Hf₆CoBi₂ (P-62m) was studied in DFT (r2SCAN), where its phonon cutoff energy equals 27 meV.

BaMg₂Au₂ (I4/mmm) was studied in PBEsol + spin-orbit coupling, where its phonon cutoff energy equals 33 meV.